{"formula": "CsSbH", "sg": "C2/m", "xc": "r2SCAN", "bulk modulus [GPa]": 9}
{"formula": "Mg2MoO5", "sg": "C2", "xc": "PBEsol", "directionally averaged hole effective mass (harmonic mean) [m0]": 2.611}
{"formula": "TaV4Mo", "sg": "Cmmm", "xc": "r2SCAN", "elastic-constant Debye temperature TD [K]": 345.2}
{"formula": "Cs2RhF6", "sg": "P-3m1", "xc": "PBEsol", "net spin moment [μ_B/atom]": 0.1}
{"formula": "FeAl5", "sg": "P-62m", "case": "no spin", "xc": "LDA", "density of states within about 0.4 eV of the Fermi energy [states/eV per atom]": 0.495, "total energy with respect to the ferromagnetically initialised solution [meV per Fe atom]": 0.00}
{"formula": "In4Al2P5As", "sg": "P3m1", "case": "biaxially strained by +1.6% in the (0001) plane", "xc": "PET-OMAD-S (machine-learned potential)", "energy difference ΔE with respect to the unstrained lattice [meV atom⁻¹]": 5.159, "mean in-plane stress (negative in compression) [GPa]": 2.114}
{"formula": "NaInMoF6", "sg": "P312", "xc": "optB86b-vdW", "density of states within about 0.2 eV of the Fermi energy [states/eV per atom]": 0.843, "DOS spin polarization near EF [%]": 100, "maximum local spin moment [Bohr magnetons]": 1.696}
{"formula": "YAlN2", "sg": "C2/m", "case": "on the lattice of YScN2", "xc": "HSE06", "theoretical bandgap [eV]": 2.2}
{"formula": "xenon (Xe)", "sg": "Im-3m", "case": "+1.2% shear deformation between [001] and [110]", "observed": "unstrained Xe (fcc, Fm-3m): band gap = 9.3 eV", "xc": "MGGAC", "theoretical smallest direct gap [eV]": 8.145}
{"formula": "NiPdSn8", "sg": "C222", "xc": "r2SCAN", "V/N [Å³ per atom]": 23}
{"formula": "Hf5Ga3", "sg": "P63/mcm", "xc": "PBEsol", "density of states within about 0.4 eV of the Fermi energy [states/eV per atom]": 0.746}
{"formula": "Fe2CoPd9", "sg": "P4/mmm", "xc": "PET-OMat-S (machine-learned potential)", "V/N [Å³ per atom]": 15}
{"formula": "TiNi5", "sg": "Cmmm", "xc": "r2SCAN", "unit-cell edge length a [Å]": 3.530, "b-axis lattice constant [Å]": 10.57, "c-axis lattice parameter [Å]": 3.562, "volumetric mass density [g/cm³]": 8.534, "nearest-neighbor distance averaged over all atoms [Å]": 2.472, "shortest Ti–X distance (X in the first shell) [Å]": 2.496}
{"formula": "C5H8F4N2O", "sg": "C2/c", "case": "biaxially strained by +0.75% in the (001) plane", "xc": "rVV10", "energy difference ΔE with respect to the unstrained lattice [meV atom⁻¹]": 0.079, "mean in-plane stress (negative in compression) [GPa]": 0.201}
{"formula": "KScRu2O6", "sg": "P4/mmm", "case": "at 3 GPa", "xc": "PBEsol", "V/N [Å³ per atom]": 11}
{"formula": "Na8Mo2N4SO3", "sg": "P1", "xc": "r2SCAN", "average electron effective mass [m0]": 1.06}